According to HSE06, Y6Al2O (Fm-3m) has a bulk modulus B of 65 GPa.